First-principles data

formula; symmetry; case; method; remark; result
orthorhombic SnFeMn; Pnma; -; HSE06; -; "density of states within about 0.4 eV of the Fermi level 0.315 states/eV per atom; spin polarisation near the Fermi level -21.67 %; largest spin moment on one atom 3.812 μB"
orthorhombic Cu₅Au; Pmmn; -1.5% uniaxial strain parallel to [001]; PBEsol; -; "density of states within about 0.4 eV of the Fermi level 0.305 states/eV per atom; energy relative to the unstrained cell 1.688 meV/atom; uniaxial stress, positive in tension -2.912 GPa"
tetragonal Ni₂PdCu₃Fe₆; P4/mmm; ε_biax = -2.25% in the (001) plane; PBEsol; -; "density of states within about 0.4 eV of the Fermi level 0.833 states/eV per atom; spin polarisation near the Fermi level -42.89 %; largest spin moment on one atom 2.628 μB; energy relative to the unstrained cell 9.802 meV/atom; mean in-plane stress, positive in tension -5.803 GPa"
PtAgB2F8; P-3m1; -; PBEsol; -; density of states within about 0.4 eV of the Fermi level 0.561 states/eV per atom
rhombohedral VHf₃S₈; R-3m; -; r2SCAN+D3(BJ); doubtful; "density of states within about 0.4 eV of the Fermi level 0.266 states/eV per atom; largest spin moment on one atom 1.145 μB"
monoclinic Zn₄Au₄ScYSr₂; C2/m; -; BLYP; -; density of states within about 0.4 eV of the Fermi level 0.680 states/eV per atom
trigonal WNb₂Si₃C₆; P3m1; +2% axial strain along [1-100] at fixed cross-section; r2SCAN; -; "density of states within about 0.4 eV of the Fermi level 0.264 states/eV per atom; energy relative to the unstrained cell 5.283 meV/atom; uniaxial stress, positive in tension 7.091 GPa"
Ta5S8; C2/m; -; r2SCAN+D3(BJ); -; density of states within about 0.4 eV of the Fermi level 0.316 states/eV per atom